{"formula": "In2Te3", "case": "sheet, on the lattice of Sb2Te3", "xc": "PBE", "minimum optical phonon frequency ω_min at the Γ point (imaginary modes negative) [cm⁻¹]": -66.35}